Calculated properties

compound  space group  system  theory  result
MgCuSb  P63mc  (10-10) surface, 3.7 Å film  PBEsol  calculated band gap 0.00 eV
tetragonal NiTaO4 (110)  #109  d_slab = 7.0 Å  HSE06  specific surface energy 0.89 J/m²